Simulation summary

With PBEsol, we obtain for Ca₆Cu₃Al₁₉Sn₂ (No. 1) (closely spaced dopants) a shortest distance between the two Sn atoms of 2.952 Å.